DFT results

| Formula | System | Theory | Remark | Result |
|---|---|---|---|---|
| amorphous HfO<sub>2</sub> with 6.7 OH groups/nm² | surface Hf atom (bonded to 6 O, and to O of the adsorbate; 3.0 Å below the adsorbate-free surface's top heavy atom) beside intact adsorbed BuOH, coverage 0.84 per nm² | HSE06 ΔSCF on r²SCAN+rVV10 geometries | its lab check passed, but had no case like this; one small patch, and a learned potential made the glass; less sure for a transition metal in a compound | Hf 4f7/2 BE shift from the substrate signal 0.46 eV |
| α-cristobalite SiO2(101) with 4.9 single silanols per nm² | Hf atom (in C6H15HfO3; bonded to 3 O, and to 2 O of the surface) of the adsorbed product of the step O-H* + Hf(OEt)4 → O-Hf(OEt)3* + EtOH, coverage 0.61 per nm² | r²SCAN ΔSCF on r²SCAN+rVV10 geometries | not checked against measurements; the product may have lower forms; less sure for a transition metal in a compound | core-level Hf 4f7/2 binding-energy shift (relative to Hf bonded to 4 O in gaseous Hf(OEt)4) 0.36 eV; initial-state part of the Hf 4f7/2 shift (relative to Hf bonded to 4 O in gaseous Hf(OEt)4) 0.93 eV; final-state (screening) part of the Hf 4f7/2 shift (relative to Hf bonded to 4 O in gaseous Hf(OEt)4) -0.57 eV |
| bare GaAs(110) | Hf atom (in Cl3Hf; bonded to 3 Cl, and to As of the surface) of the adsorbed product of the step HfCl4 → HfCl3* + Cl*, coverage 0.74 per nm² | HSE06 ΔSCF on r²SCAN+rVV10 geometries | not checked against measurements; the product may have lower forms; less sure, as electrons probably drifted into a level that the hole pulls down; less sure for a transition metal in a compound | Hf 4f7/2 XPS peak shift in binding energy, referenced to Hf with 4 bonded Cl neighbours in HfCl<sub>4</sub> vapour -2.09 eV |
| hydroxylated α-Al<sub>2</sub>O<sub>3</sub>(0001) surface with 15.3 bridging OH groups per nm² | Hf atom (in ClHf; bonded to Cl, and to 3 O of the surface) of the adsorbed product of the step O-H* + (O)2HfCl2* → (O)3HfCl* + HCl (earlier: HfCl4 binds at O-H and loses Cl as HCl, then the grafted group loses Cl as HCl to another O-H), coverage 0.73 per nm² | r²SCAN ΔSCF on r²SCAN+rVV10 geometries | not checked against measurements; the product may have lower forms; less sure for a transition metal in a compound | Hf 4f7/2 XPS peak shift in binding energy, referenced to Hf with 4 bonded Cl neighbours in HfCl<sub>4</sub> vapour -4.09 eV; initial-state contribution to the Hf 4f7/2 core-level shift relative to Hf bonded to 4 Cl in gas-phase HfCl<sub>4</sub> -3.43 eV; Hf 4f7/2 core-level shift minus its initial-state part, relative to Hf bonded to 4 Cl in gas-phase HfCl<sub>4</sub> -0.66 eV |
| β-Si<sub>3</sub>N<sub>4</sub>(0001) surface with 6.0 NH<sub>2</sub> and 6.0 NH groups per nm² | Hf atom (in H6HfN3; bonded to 3 N, and to 3 N of the surface) of the adsorbed product of the step N-HfCl(NH2)2* + NH3 → N-Hf(NH2)3* + HCl (earlier: HfCl4 binds at N-H and loses Cl as HCl, then NH3 replaces the grafted group's Cl with NH2, releasing HCl (twice)), coverage 0.67 per nm² | HSE06 ΔSCF on r²SCAN+rVV10 geometries | not checked against measurements; the product may have lower forms; less sure for a transition metal in a compound | Hf 4f7/2 XPS peak shift in binding energy, referenced to Hf with 4 bonded Cl neighbours in HfCl<sub>4</sub> vapour -5.14 eV |
| Ir(111), with a quarter layer of O in fcc hollows (2×2) | Hf atom (in HfI3; bonded to 3 I, and to 2 O and 2 Ir of the surface) of reacted HfI4 (split into HfI3 (on Ir and O) and I (on Ir)), coverage 0.98 per nm² | PBEsol ΔSCF on r²SCAN+rVV10 geometries | not checked against measurements; other products may be lower; less sure for a transition metal in a compound | ΔBE(Hf 4f7/2) vs. Hf bonded to 4 I in gas-phase HfI<sub>4</sub>, after adding the work function Φ of the adsorbate-free surface -2.09 eV |